With r2SCAN+SOC + Boltzmann transport with a constant mean free path, we obtain for Ni3Sn-type La3Al (r2SCAN lattice parameters and atomic positions) (remark: the same calculation in r2SCAN missed its lab check) a Hall carrier concentration nH at 295 K (from the magnitude of the mean RH) of 5.63 ×10²² cm⁻³ and a ratio of Hall mobility to mean free path (in nm) at 295 K of 0.726 cm²/Vs.
With r2SCAN+SOC + Boltzmann transport with a constant mean free path, we obtain for tetragonal Nb2OsB2 (No. 128) (r2SCAN lattice parameters and atomic positions) (remark: the same calculation in r2SCAN missed its lab check) a Hall carrier concentration nH at 295 K (from the magnitude of the mean RH) of 5.65 ×10²² cm⁻³ and a ratio of Hall mobility to mean free path (in nm) at 295 K of 0.552 cm²/Vs.
With LAK + Boltzmann transport with a constant mean free path, we obtain for MoAl5 (P6322) (r2SCAN structure) (remark: the same calculation in r2SCAN missed its lab check) a Hall carrier concentration nH at 295 K (from the magnitude of the mean RH) of 1.90 ×10²² cm⁻³ and a ratio of Hall mobility to mean free path (in nm) at 295 K of 1.30 cm²/Vs.
Calculations on orthorhombic Li2BaSi (No. 59) (crystal structure from r2SCAN, cell edges a, c, b in order of increasing length) with PBEsol + Boltzmann transport with a constant mean free path (remark: the same calculation in r2SCAN missed its lab check; the mean Hall coefficient's sign depends on the scattering that is assumed; so anisotropic that a polycrystal's value can lie far from the mean) yield a Hall carrier concentration nH at 295 K (from the magnitude of the mean RH) of 0.599 ×10²² cm⁻³ and a ratio of Hall mobility to mean free path (in nm) at 295 K of 0.881 cm²/Vs.
Calculations on cubic CsAuCl3 (r2SCAN lattice parameters and atomic positions) with HSE06 + Boltzmann transport with a constant mean free path (remark: the same calculation in r2SCAN missed its lab check; without dispersion, so weakly bound layers or chains may lie too far apart) yield a Hall carrier concentration nH at 295 K (from the magnitude of the mean RH) of 1.26 ×10²² cm⁻³ and a ratio of Hall mobility to mean free path (in nm) at 295 K of 1.61 cm²/Vs.
With LAK + Boltzmann transport with a constant mean free path, we obtain for hexagonal Zr5Sn4 (No. 193) (r2SCAN lattice parameters and atomic positions) (remark: the same calculation in r2SCAN missed its lab check; so anisotropic that a polycrystal's value can lie far from the mean) a Hall carrier concentration nH at 295 K (from the magnitude of the mean RH) of 1.63 ×10²² cm⁻³ and a ratio of Hall mobility to mean free path (in nm) at 295 K of 1.63 cm²/Vs.
Calculations on orthorhombic Na2In (No. 20) (crystal structure from r2SCAN, cell edges a, c, b in order of increasing length) with r2SCAN + Boltzmann transport with a constant mean free path (remark: this method missed its lab check; its Fermi surface is small, so slight doping could change this greatly) yield a Hall carrier concentration nH at 295 K (from the magnitude of the mean RH) of 0.0288 ×10²² cm⁻³ and a ratio of Hall mobility to mean free path (in nm) at 295 K of 7.06 cm²/Vs.
With r2SCAN+SOC + Boltzmann transport with a constant mean free path, we obtain for tetragonal SrAg2Si2 (No. 139) (r2SCAN lattice parameters and atomic positions) (remark: the same calculation in r2SCAN missed its lab check) a Hall carrier concentration nH at 295 K (from the magnitude of the mean RH) of 14.2 ×10²² cm⁻³ and a ratio of Hall mobility to mean free path (in nm) at 295 K of 0.285 cm²/Vs.
With HSE06 + Boltzmann transport with a constant mean free path, we obtain for hexagonal GeNb3S6 (No. 193) (r2SCAN lattice parameters and atomic positions) (remark: the same calculation in r2SCAN missed its lab check; so anisotropic that a polycrystal's value can lie far from the mean) a Hall carrier concentration nH at 295 K (from the magnitude of the mean RH) of 0.552 ×10²² cm⁻³ and a ratio of Hall mobility to mean free path (in nm) at 295 K of 3.21 cm²/Vs.
With r2SCAN+SOC + Boltzmann transport with a constant mean free path, we obtain for orthorhombic HfAu3 (No. 59) (crystal structure from r2SCAN, cell edges a, c, b in order of increasing length) (remark: the same calculation in r2SCAN missed its lab check; so anisotropic that a polycrystal's value can lie far from the mean) a Hall carrier concentration nH at 295 K (from the magnitude of the mean RH) of 17.0 ×10²² cm⁻³ and a ratio of Hall mobility to mean free path (in nm) at 295 K of 0.246 cm²/Vs.
Calculations on hexagonal Re3N (No. 187) (r2SCAN lattice parameters and atomic positions) with LAK + Boltzmann transport with a constant mean free path (remark: the same calculation in r2SCAN missed its lab check) yield a Hall carrier concentration nH at 295 K (from the magnitude of the mean RH) of 12.3 ×10²² cm⁻³ and a ratio of Hall mobility to mean free path (in nm) at 295 K of 0.589 cm²/Vs.
With LAK + Boltzmann transport with a constant mean free path, we obtain for B11 ZrAg (r2SCAN lattice parameters and atomic positions) (remark: the same calculation in r2SCAN missed its lab check) a Hall carrier concentration nH at 295 K (from the magnitude of the mean RH) of 6.19 ×10²² cm⁻³ and a ratio of Hall mobility to mean free path (in nm) at 295 K of 0.741 cm²/Vs.
Calculations on Zr2TlC MAX phase (r2SCAN lattice parameters and atomic positions) with HSE06 + Boltzmann transport with a constant mean free path (remark: the same calculation in r2SCAN missed its lab check; so anisotropic that a polycrystal's value can lie far from the mean) yield a Hall carrier concentration nH at 295 K (from the magnitude of the mean RH) of 0.971 ×10²² cm⁻³ and a ratio of Hall mobility to mean free path (in nm) at 295 K of 2.88 cm²/Vs.
With HSE06 + Boltzmann transport with a constant mean free path, we obtain for cubic Ag2ScAl (No. 225) (r2SCAN lattice parameters and atomic positions) (remark: the same calculation in r2SCAN missed its lab check) a Hall carrier concentration nH at 295 K (from the magnitude of the mean RH) of 1.98 ×10²² cm⁻³ and a ratio of Hall mobility to mean free path (in nm) at 295 K of 2.13 cm²/Vs.
With r2SCAN+SOC + Boltzmann transport with a constant mean free path, we obtain for orthorhombic Pd2Tl (No. 62) (after r2SCAN structural relaxation, unit cell with b < a < c) (remark: the same calculation in r2SCAN missed its lab check; so anisotropic that a polycrystal's value can lie far from the mean) a Hall carrier concentration nH at 295 K (from the magnitude of the mean RH) of 3.46 ×10²² cm⁻³ and a ratio of Hall mobility to mean free path (in nm) at 295 K of 1.20 cm²/Vs.
With LAK + Boltzmann transport with a constant mean free path, we obtain for hexagonal Sc5Sn3 (No. 193) (r2SCAN lattice parameters and atomic positions) (remark: the same calculation in r2SCAN missed its lab check) a Hall carrier concentration nH at 295 K (from the magnitude of the mean RH) of 1.10 ×10²² cm⁻³ and a ratio of Hall mobility to mean free path (in nm) at 295 K of 1.62 cm²/Vs.
Calculations on hexagonal LiC6 (No. 191) (r2SCAN lattice parameters and atomic positions) with LAK + Boltzmann transport with a constant mean free path (remark: the same calculation in r2SCAN missed its lab check; so anisotropic that a polycrystal's value can lie far from the mean) yield a Hall carrier concentration nH at 295 K (from the magnitude of the mean RH) of 2.42 ×10²² cm⁻³ and a ratio of Hall mobility to mean free path (in nm) at 295 K of 2.04 cm²/Vs.
Calculations on filled skutterudite Co4SnSb12 (r2SCAN lattice parameters and atomic positions) with PBEsol + Boltzmann transport with a constant mean free path (remark: the same calculation in r2SCAN missed its lab check) yield a Hall carrier concentration nH at 295 K (from the magnitude of the mean RH) of 1.31 ×10²² cm⁻³ and a ratio of Hall mobility to mean free path (in nm) at 295 K of 1.75 cm²/Vs.
With PBEsol + Boltzmann transport with a constant mean free path, we obtain for cubic PdAl (No. 198) (r2SCAN lattice parameters and atomic positions) (remark: the same calculation in r2SCAN missed its lab check) a Hall carrier concentration nH at 295 K (from the magnitude of the mean RH) of 0.832 ×10²² cm⁻³ and a ratio of Hall mobility to mean free path (in nm) at 295 K of 4.02 cm²/Vs.
With r2SCAN+SOC + Boltzmann transport with a constant mean free path, we obtain for tetragonal HfNi2Si2 (No. 139) (r2SCAN lattice parameters and atomic positions) (remark: the same calculation in r2SCAN missed its lab check) a Hall carrier concentration nH at 295 K (from the magnitude of the mean RH) of 8.40 ×10²² cm⁻³ and a ratio of Hall mobility to mean free path (in nm) at 295 K of 0.759 cm²/Vs.
Calculations on orthorhombic YNiSi (No. 62) (after r2SCAN structural relaxation, unit cell with b < a < c) with LAK + Boltzmann transport with a constant mean free path (remark: the same calculation in r2SCAN missed its lab check; so anisotropic that a polycrystal's value can lie far from the mean) yield a Hall carrier concentration nH at 295 K (from the magnitude of the mean RH) of 2.94 ×10²² cm⁻³ and a ratio of Hall mobility to mean free path (in nm) at 295 K of 1.34 cm²/Vs.
Calculations on hexagonal MgRh6As4 (No. 187) (r2SCAN lattice parameters and atomic positions) with r2SCAN+SOC + Boltzmann transport with a constant mean free path (remark: the same calculation in r2SCAN missed its lab check) yield a Hall carrier concentration nH at 295 K (from the magnitude of the mean RH) of 1.96 ×10²² cm⁻³ and a ratio of Hall mobility to mean free path (in nm) at 295 K of 1.33 cm²/Vs.
Calculations on Zr3Ga5 (Cmcm) (r2SCAN structure, axes b < a < c) with HSE06 + Boltzmann transport with a constant mean free path (remark: the same calculation in r2SCAN missed its lab check) yield a Hall carrier concentration nH at 295 K (from the magnitude of the mean RH) of 0.961 ×10²² cm⁻³ and a ratio of Hall mobility to mean free path (in nm) at 295 K of 2.76 cm²/Vs.
Calculations on tetragonal Cu2As (No. 129) (r2SCAN lattice parameters and atomic positions) with r2SCAN + Boltzmann transport with a constant mean free path (remark: this method missed its lab check) yield a Hall carrier concentration nH at 295 K (from the magnitude of the mean RH) of 8.51 ×10²² cm⁻³ and a ratio of Hall mobility to mean free path (in nm) at 295 K of 0.708 cm²/Vs.
Calculations on Ru2Al3 (I4/mmm) (r2SCAN structure) with r2SCAN + Boltzmann transport with a constant mean free path (remark: this method missed its lab check; so anisotropic that a polycrystal's value can lie far from the mean) yield a Hall carrier concentration nH at 295 K (from the magnitude of the mean RH) of 1.95 ×10²² cm⁻³ and a ratio of Hall mobility to mean free path (in nm) at 295 K of 1.89 cm²/Vs.
With HSE06 + Boltzmann transport with a constant mean free path, we obtain for filled skutterudite LaOs4P12 (No. 204) (r2SCAN lattice parameters and atomic positions) (remark: the same calculation in r2SCAN missed its lab check) a Hall carrier concentration nH at 295 K (from the magnitude of the mean RH) of 0.720 ×10²² cm⁻³ and a ratio of Hall mobility to mean free path (in nm) at 295 K of 1.93 cm²/Vs.
Calculations on hexagonal YNb6Sn6 (No. 191) (r2SCAN lattice parameters and atomic positions) with HSE06 + Boltzmann transport with a constant mean free path (remark: the same calculation in r2SCAN missed its lab check) yield a Hall carrier concentration nH at 295 K (from the magnitude of the mean RH) of 0.371 ×10²² cm⁻³ and a ratio of Hall mobility to mean free path (in nm) at 295 K of 3.41 cm²/Vs.
Calculations on MoCo2B4 (Immm) (r2SCAN structure, axes a < b < c) with r2SCAN + Boltzmann transport with a constant mean free path (remark: this method missed its lab check) yield a Hall carrier concentration nH at 295 K (from the magnitude of the mean RH) of 4.56 ×10²² cm⁻³ and a ratio of Hall mobility to mean free path (in nm) at 295 K of 0.938 cm²/Vs.
With r2SCAN+SOC + Boltzmann transport with a constant mean free path, we obtain for Cu3Sn (P63/mmc) (r2SCAN structure) (remark: the same calculation in r2SCAN missed its lab check) a Hall carrier concentration nH at 295 K (from the magnitude of the mean RH) of 3.85 ×10²² cm⁻³ and a ratio of Hall mobility to mean free path (in nm) at 295 K of 1.63 cm²/Vs.
Calculations on orthorhombic LaNi (No. 63) (crystal structure from r2SCAN, cell edges a, c, b in order of increasing length) with PBEsol + Boltzmann transport with a constant mean free path (remark: the same calculation in r2SCAN missed its lab check; so anisotropic that a polycrystal's value can lie far from the mean) yield a Hall carrier concentration nH at 295 K (from the magnitude of the mean RH) of 6.30 ×10²² cm⁻³ and a ratio of Hall mobility to mean free path (in nm) at 295 K of 0.828 cm²/Vs.
With LAK + Boltzmann transport with a constant mean free path, we obtain for Heusler Ni2VAl (r2SCAN lattice parameters and atomic positions) (remark: the same calculation in r2SCAN missed its lab check; the lattice has imaginary phonons at 295 K in one or more functionals) a Hall carrier concentration nH at 295 K (from the magnitude of the mean RH) of 2.43 ×10²² cm⁻³ and a ratio of Hall mobility to mean free path (in nm) at 295 K of 2.30 cm²/Vs.
Calculations on orthorhombic La3Sn4 (No. 63) (r2SCAN-relaxed structure, a < b < c) with HSE06 + Boltzmann transport with a constant mean free path (remark: the same calculation in r2SCAN missed its lab check) yield a Hall carrier concentration nH at 295 K (from the magnitude of the mean RH) of 0.640 ×10²² cm⁻³ and a ratio of Hall mobility to mean free path (in nm) at 295 K of 2.58 cm²/Vs.